| Formula | Space group | System | Theory | AMSET input longitudinal modulus [GPa] |
|---|---|---|---|---|
| K3HTe | Pm-3m | temperature: 900, bands: hse06, carriers: holes, doping: 19 | strained cells' stresses (r²SCAN) | 34 |
| Sr2Ge | Fm-3m | temperature: 600, bands: hse06, carriers: electrons, doping: 19 | strained cells' stresses (r²SCAN) | 56 |
| InGeSe | #166 | - | strained cells' stresses (r²SCAN+rVV10) | 62 |
| MgAs4 | P41212 | temperature: 300, bands: hse06, carriers: holes, doping: 19 | strained cells' stresses (r²SCAN) | 90 |
| NbTaRaSe4 | #57 | temperature: 600, bands: hse06, carriers: holes, doping: 19 | strained cells' stresses (r²SCAN) | 109 |
| KTlBi2Te4 | R-3m | temperature: 600, bands: hse06, carriers: holes, doping: 19 | strained cells' stresses (r²SCAN+rVV10) | 57 |
| AgBa2AsTe | #194 | temperature: 300, bands: hse06, carriers: holes, doping: 19 | strained cells' stresses (r²SCAN+rVV10) | 79 |
| β-indium monoselenide | #194 | - | strained cells' stresses (r²SCAN+rVV10) | 48 |